With HSE06 on r2SCAN geometries, we obtain for a Ga atom (bonded to 4 O; 3.79 Å from the defect) at an O vacancy holding one H (charge +1; as H on metal; the missing O was bonded to 3 Ga; nearest metals Ga at 1.9 Å, Ga at 2.0 Å, Ga at 2.3 Å, Ga at 3.4 Å and Ga at 3.4 Å) in amorphous Ga-Zn oxide (Ga:Zn = 5:1) (remark: such values missed their lab check; a learned potential made the glass) a gallium-71 quadrupolar coupling C_Q of 8.4 MHz.
Calculations on a Ga atom (bonded to 4 O; 3.94 Å from the defect) at interstitial H (charge -1; as a hydroxyl; nearest metals Ga at 2.5 Å, Zn at 2.5 Å, Zn at 2.5 Å, Zn at 2.6 Å and Ga at 2.7 Å) in amorphous gallium-zinc oxide (2:1 Ga:Zn) with HSE06 on r2SCAN geometries (remark: such values missed their lab check; a learned potential made the glass; metals trap two of the electrons; includes a lasting rearrangement of the glass) yield a gallium-71 quadrupolar coupling C_Q of -23.4 MHz.
Calculations on a Ga atom (bonded to 4 O and 1 H; to 4 O without the defect; 1.72 Å from the defect) at interstitial H (charge -1; as H on metal; nearest metals Ga at 1.6 Å, Ga at 1.7 Å, Ga at 2.7 Å, Ga at 3.1 Å and Ga at 3.1 Å) in amorphous indium-gallium oxide (1:5 In:Ga) with r²SCAN (remark: such values missed their lab check; a learned potential made the glass; usually not the lowest form at this charge) yield a gallium-71 quadrupolar coupling C_Q of -5.7 MHz and an electric field gradient asymmetry parameter of 0.68.
Calculations on a Ga atom (bonded to 4 O; 3.90 Å from the defect) at interstitial H (charge -1; as H on metal; nearest metals Zn at 1.6 Å, Ga at 1.8 Å, Zn at 2.4 Å, Ga at 3.0 Å and Zn at 3.1 Å) in amorphous gallium-zinc oxide (1:1 Ga:Zn) with r²SCAN (remark: such values missed their lab check; a learned potential made the glass; usually not the lowest form at this charge) yield a gallium-71 quadrupolar coupling C_Q of 9.8 MHz and an electric field gradient asymmetry parameter of 0.37.
Calculations on a Ga atom (bonded to 5 O; 3.36 Å from the defect) at interstitial H (charge -1; as a hydroxyl; nearest metals Ga at 2.5 Å, Ga at 2.5 Å, Ga at 2.8 Å, Ga at 2.9 Å and Ga at 3.1 Å) in Ga2O3 (amorphous) with LAK on r2SCAN geometries (remark: such values missed their lab check; a learned potential made the glass; metals trap two of the electrons) yield a gallium-71 quadrupolar coupling C_Q of 15.9 MHz.